Computed values

Formula, Symmetry, Functional, K0 [GPa]
orthorhombic CuPbAsS3, "Pmn21, no. 31", r²SCAN, 31